First-principles data

| Formula | Case | Theory | Remark | Result |
|---|---|---|---|---|
| cyclo[C(C)CCHCHCHCH]* + O* → cyclo[C(C)CCCHCHCH]* + OH* on Ru(10-15) | - | harmonic transition-state theory on rev-vdW-DF2 | this method missed its lab check on barriers | 200 °C forward rate constant per site at unit coverages, log10(k/s⁻¹) -4.3; 300 °C forward rate constant per site at unit coverages, log10(k/s⁻¹) -1.2; 400 °C forward rate constant per site at unit coverages, log10(k/s⁻¹) 0.9; common logarithm of the rate constant of the back reaction in s⁻¹ per site, at 300 °C and unit coverages 4.7 |
| *MoOCl4 → *MoOCl3 + *Cl on Mo(321) predosed with hydrogen to 10.8 atoms nm⁻² | in-plane cell area 1.11 nm² | harmonic transition-state theory on optB88-vdW//rev-vdW-DF2 | the same calculation in rev-vdW-DF2 missed its lab check on clean surfaces' barriers; it may split as it lands; may be too fast, as any rise to the separated fragments isn't counted | 200 °C forward rate constant, log10(k/s⁻¹) 12.6; 300 °C forward rate constant, log10(k/s⁻¹) 12.6; 400 °C forward rate constant, log10(k/s⁻¹) 12.6 |